First-principles data

- hexagonal Sm2O3(01-13) surface (No. 164): r²SCAN surface formation energy 1.2 J m⁻²